{"compound": "TaNb4C5", "space_group": "R-3m", "method": "PET-OMAD-S (machine-learned potential)", "wavenumber of the lowest-lying optical phonon at the Brillouin zone centre (negative if imaginary) [cm-1]": 83.08}
{"compound": "hexagonal GaInO₃", "space_group": "P6₃/mmc", "system": "same cell size and shape as ScInO₃", "method": "PBE", "wavenumber of the lowest-lying optical phonon at the Brillouin zone centre (negative if imaginary) [cm-1]": 74.18}